Simulation summary

crystal	space group	system	theory	remark	result
β-Si3N4(0001) covered with NH2 (6.0 nm⁻²) and NH (6.0 nm⁻²)	-	band of the torsion of CH3 bonded to C (one mode per cell) at the reacting site after the step N-H* + Mo(NtBu)2(NMe2)2 → N-Mo(NtBu)2(NMe2)* + HNMe2, 1.5 nm² cell	r2SCAN+rVV10	such values missed their lab check in r2SCAN+rVV10; the product may have lower forms	vibrational frequency in the harmonic approximation 300 cm^-1; ω_harm (D in place of H) 216 cm^-1
alpha-cristobalite SiO2 (101) surface carrying 4.9 × 10¹⁴ single silanols/cm²	-	band of the Si-O stretch of O bonded to Hf and Si (mixed with the Hf-O stretch of O bonded to Hf and Si; one mode per cell) at the reacting site after the step O-HfI3* + H → O-HfI2* + HI (earlier: HfI4 binds at O-H and loses I as HI), 1.6 nm² cell	PBEsol	such values missed their lab check in r2SCAN+rVV10; the product may have lower forms	vibrational frequency in the harmonic approximation 1003 cm^-1
clean Mo(110)	-	band of the umbrella of CH3 bonded to C (mixed with the antisymmetric deformation of CH3 bonded to C; the lower in wavenumber of 2 such; 2 modes per cell) at the reacting site after the step ZnEt2 → ZnEt* + Et*, 1.1 nm² cell	PBEsol	such values missed their lab check in r2SCAN+rVV10; the product may have lower forms	intensity-weighted average harmonic wavenumber 1339 cm^-1
amorphous InGaZnO4 with 6.9 OH per nm²	-	band of the antisymmetric deformation of SiH3 bonded to O (mixed with the umbrella of SiH3 bonded to O; Si-O stretch of O bonded to Ga and Si; the higher in wavenumber of 2 such; one mode per cell) at the reacting site before the step O-SiH3* + H2O → O-SiH2(OH)* + H2 (earlier: SiH3(NiPr2) binds at O-H and loses NiPr2 as HNiPr2), 1.2 nm² cell	rev-vdW-DF2	such values missed their lab check in r2SCAN+rVV10; one small patch, and a learned potential made the glass	vibrational frequency in the harmonic approximation 951 cm^-1
AlN(10-10), with one NH2 on each top Al and one H on each top N	-	band of the Al-N stretch of NH2 bonded to Al (mixed with the motion of the slab's own bonds; rock of NH2 bonded to Al; 5 modes per cell) at the reacting site after the step N-H* + HfCl4 → N-HfCl3* + HCl, 0.9 nm² cell	rev-vdW-DF2	the product may have lower forms	intensity-weighted average harmonic wavenumber 722 cm^-1
zinc blende InP	F-43m, No. 216	O_P-N_P pair, charge -1, C1 but nearly Cs symmetry, local vibrational mode: the 5th highest of 5	r2SCAN	-	vibrational frequency in the harmonic approximation 362 cm^-1; harmonic LVM frequency (defect nitrogen as ¹⁵N instead of ¹⁴N) 353 cm^-1
4H-SiC	-	Ti_Si-Mg_Si pair, 4H polytype, charge -1, C1 symmetry, local vibrational mode: the highest of 4, mostly of atoms other than the defect's Mg, in a phonon gap	RPBE at r2SCAN's lattice	its lab check passed, but had no case like this	vibrational frequency in the harmonic approximation 693 cm^-1
zinc blende GaP	-	O_P-Cd_Ga pair, charge -2, Cs symmetry, local vibrational mode: the only one	RPBE at r2SCAN's lattice	-	vibrational wavenumber in the harmonic approximation using a cell with 64 sites and a single k point 550 cm^-1